With r²SCAN, we obtain for Ba<sub>3</sub>ZrPb<sub>2</sub>O<sub>9</sub> [P-3m1, no. 164] (remark: without LO-TO splitting) an ω<sub>max</sub>(Γ) of 749 cm⁻¹.

With PBEsol, we obtain for Ag<sub>2</sub>NiSn [Pmmn, no. 59] a lattice parameter a of 4.545 Å, a lattice constant b of 5.504 Å, a lattice parameter c of 5.161 Å, a crystal density of 10.11 g/cm³ and a mean nearest-neighbour distance of 2.716 Å.

With PBE+D3(BJ), we obtain for BiPF<sub>10</sub> [P-1, no. 2] (ε<sub>biax</sub> = +1% in the (010) plane) a maximum distance from Bi to its first-shell neighbors of 2.227 Å and an out-of-plane strain normal to (010) of -0.682 %.

With PBEsol, we obtain for NiAu2AgSn4 [P2/m] an electronic density of states near the Fermi level (within about 0.2 eV) of 0.364 states/eV per atom.